Relaxed structures from a DFT study of the aqueous cleavage of the Si-O bond of SiF3-OSiH3 (a cluster model of SiO2) by F⁻; 6 further explicit waters

They can include metastable forms and fragments. Learned potentials proposed many of the starting structures.

The products' complex (4 F, 15 H, 7 O and 2 Si atoms, charge -1, singlet), relaxed in B3LYP-D4 in a continuum of water:
28
pbc="F F F"
F 2.423 0.065 -0.283
Si 2.119 1.135 0.919
F 3.402 1.618 1.814
F 2.381 2.41 -0.15
O -0.284 -0.061 -2.344
Si 1.022 0.102 -3.34
F 1.934 -0.203 1.991
O 0.627 -2.515 1.337
O -1.257 -2.001 -0.636
O -1.266 1.828 -0.784
O 0.595 1.681 1.241
O -2.77 -0.117 0.555
O -1.202 0.334 2.757
H 1.758 1.357 -3.055
H 0.576 0.129 -4.758
H 1.912 -1.069 -3.158
H 0.189 -2.823 2.144
H 1.09 -1.692 1.599
H -2.308 -0.882 0.113
H -0.57 -2.184 0.048
H -0.625 0.716 -1.804
H -0.568 1.903 -0.092
H -0.825 -1.398 -1.284
H 0.036 1.142 1.859
H -1.948 1.264 -0.354
H -3.714 -0.337 0.573
H -0.889 -0.53 3.065
H -1.84 0.127 2.031

An intermediate (4 F, 15 H, 7 O and 2 Si atoms, charge -1, singlet), relaxed in B3LYP-D4 in a continuum of water:
28
pbc="F F F"
F -1.103 1.08 0.58
Si -1.231 0.894 -1.126
F -0.976 2.56 -1.302
F -1.29 0.721 -2.82
O -1.302 -0.833 -0.918
Si -1.432 -2.018 -2.042
F -2.906 1.096 -1.039
O 0.963 1.531 2.213
O 1.178 -1.282 2.29
O -1.43 -1.852 1.604
O 0.644 0.746 -1.226
O 2.165 2.573 -0.027
O 1.872 -1.401 -0.329
H -2.689 -1.919 -2.83
H -0.285 -2.043 -2.984
H -1.452 -3.31 -1.309
H 0.139 1.422 1.684
H 0.708 2.045 2.995
H 1.176 -0.307 2.403
H 2.83 -1.284 -0.414
H 0.228 -1.508 2.139
H -2.074 -1.351 2.127
H -1.425 -1.413 0.715
H 1.178 1.502 -0.846
H 1.91 3.496 -0.174
H 1.838 2.355 0.878
H 1.693 -1.398 0.65
H 1.073 -0.102 -0.891

An intermediate (4 F, 15 H, 7 O and 2 Si atoms, charge -1, singlet), relaxed in B3LYP-D4 in a continuum of water:
28
pbc="F F F"
F 3.121 0.472 -0.936
Si 1.886 0.473 0.245
F 2.922 1.253 1.36
F 1.403 2.055 -0.324
O 0.756 -0.294 -0.853
Si 0.769 -0.393 -2.483
F 2.409 -1.041 0.826
O -0.099 -1.767 2.826
O -0.568 -2.472 0.167
O -1.734 1.09 0.773
O 0.569 0.53 1.486
O -2.862 -1.098 -0.02
O -1.031 2.586 -1.235
H 1.772 -1.372 -2.982
H 1.031 0.91 -3.144
H -0.573 -0.87 -2.912
H 0.687 -2.161 3.234
H 0.227 -0.939 2.391
H -2.067 -1.702 -0.001
H -0.424 -2.423 1.139
H -1.598 1.703 -0.022
H -0.734 0.825 1.089
H -0.028 -1.718 -0.178
H 0.802 1.14 2.201
H -2.204 0.247 0.438
H -3.128 -1.05 -0.952
H -0.081 2.483 -0.985
H -1.223 3.533 -1.15

An intermediate (4 F, 15 H, 7 O and 2 Si atoms, charge -1, singlet), relaxed in B3LYP-D4 in a continuum of water:
28
pbc="F F F"
F 2.957 0.597 -0.957
Si 1.841 0.624 0.325
F 2.888 1.451 1.351
F 1.241 2.121 -0.268
O 0.609 -0.181 -0.917
Si 0.818 -0.268 -2.584
F 0.587 0.593 1.469
O 0.645 -2.745 1.892
O -1.036 -1.852 -0.042
O -1.924 1.711 1.333
O 2.329 -0.948 0.868
O -3.287 -0.564 0.775
O -1.222 2.896 -1.087
H 1.079 1.081 -3.119
H -0.466 -0.788 -3.11
H 1.908 -1.202 -2.939
H 1.308 -2.073 1.565
H 0.437 -2.478 2.799
H -1.868 -1.432 0.3
H -0.566 -2.24 0.74
H -1.831 2.178 0.47
H -1.032 1.33 1.471
H -0.102 -0.849 -0.513
H 3.027 -1.338 0.324
H -2.858 0.298 1.023
H -3.672 -0.904 1.597
H -0.306 2.595 -0.904
H -1.505 2.389 -1.863

An intermediate (4 F, 15 H, 7 O and 2 Si atoms, charge -1, singlet), relaxed in B3LYP-D4 in a continuum of water:
28
pbc="F F F"
F -3.578 -0.149 -1.62
Si -2.149 0.096 -0.875
F -1.604 1.02 -2.163
F -2.001 1.405 0.106
O -0.923 -0.998 -1.071
Si -0.649 -2.538 -0.513
F -2.749 -0.768 0.488
O 1.18 0.478 2.192
O 1.813 2.647 -1.556
O 0.454 2.703 0.804
O 2.67 -0.886 0.305
O -1.357 -0.478 2.875
O 1.578 -0.042 -2.061
H -1.84 -3.387 -0.751
H 0.497 -3.061 -1.29
H -0.31 -2.535 0.926
H 0.317 0.05 2.393
H 1.643 -0.102 1.544
H -1.329 -1.352 3.294
H 1.335 3.222 -2.173
H 0.758 1.912 1.323
H 2.314 -0.626 -0.584
H 1.315 2.715 -0.699
H 2.685 -1.854 0.301
H -0.453 2.466 0.544
H -1.897 -0.607 2.071
H 0.647 -0.267 -1.865
H 1.635 0.938 -1.944

An intermediate (4 F, 15 H, 7 O and 2 Si atoms, charge -1, singlet), relaxed in B3LYP-D4 in a continuum of water:
28
pbc="F F F"
F 3.269 -0.443 0.172
Si 1.995 0.197 -0.782
F 3.12 0.68 -1.88
F 0.786 0.875 -1.768
O 1.583 1.249 0.457
Si 2.239 1.459 1.965
F -2.908 -1.17 -0.723
O -1.825 -0.634 1.359
O -2.735 1.371 -1.52
O 0.298 -2.122 1.525
O -1.145 1.762 0.692
O -0.915 -1.87 -2.291
O 1.321 -1.321 -0.865
H 2.144 0.222 2.777
H 3.649 1.906 1.888
H 1.431 2.518 2.615
H -1.516 0.328 1.183
H -2.85 0.412 -1.307
H -2.266 1.385 -2.368
H -1.005 -1.335 -3.093
H 0.764 -1.898 0.678
H -0.991 -1.21 1.461
H -0.195 1.68 0.456
H -1.64 1.753 -0.165
H -1.693 -1.621 -1.728
H -2.318 -0.923 0.454
H 0.507 -1.424 -1.423
H 0.894 -1.826 2.231

An intermediate (4 F, 15 H, 7 O and 2 Si atoms, charge -1, singlet), relaxed in B3LYP-D4 in a continuum of water:
28
pbc="F F F"
F -0.065 0.264 -2.93
Si -1.374 0.04 -1.858
F -2.697 -0.265 -0.819
F -2.31 -0.409 -3.125
O -1.36 1.63 -1.404
Si -0.412 2.936 -1.739
F -1.024 -2.376 0.926
O 2.355 -0.264 1.3
O 0.341 1.599 1.691
O 2.125 -1.271 -1.19
O -2.012 0.155 1.844
O 1.218 -2.507 2.503
O -0.495 -1.125 -1.025
H -0.554 3.343 -3.159
H -0.88 4.044 -0.873
H 1.016 2.664 -1.45
H 1.651 0.416 1.431
H 0.455 2.031 2.551
H -0.517 1.111 1.763
H 2.018 -1.057 1.778
H -0.817 -1.82 0.055
H 0.492 -1.187 -1.204
H -1.679 -0.76 1.887
H -2.397 0.193 0.946
H 0.413 -2.548 1.944
H 1.704 -3.321 2.3
H 2.516 -0.67 -1.842
H 2.288 -0.845 -0.303
